## gaseous SnH2(NH2)2⁻, doublet, anion of: diamidodihydridotin
ωB97X-D3(BJ) results
remark: the ion is at best metastable
minimum Hirshfeld spin population ρs among H atoms bonded only to the central Sn: 0.03
highest Hirshfeld spin population of any monatomic H ligand on the central Sn atom: 0.17
lowest integrated Hirshfeld spin density on an amido (NH2) ligand: 0.01
maximum spin population on an individual amido ligand from Hirshfeld analysis: 0.25

## gaseous SnH2Me2⁻, doublet, anion of: dihydridodimethyltin
ωB97X-D3(BJ) results
remark: the ion is at best metastable
minimum Hirshfeld spin population ρs among H atoms bonded only to the central Sn: 0.00
highest Hirshfeld spin population of any monatomic H ligand on the central Sn atom: 0.20
Hirshfeld spin population per methyl ligand (minimum value): 0.01
maximum Hirshfeld spin on an individual methyl ligand: 0.27